Computed values

rev-vdW-DF2 run on ordered ScTa0.5Nb0.5Se4 in C2, no. 5 (remark: doubtful: it includes the strain energy of another functional's geometry) finished: heat of formation = -0.98 eV/atom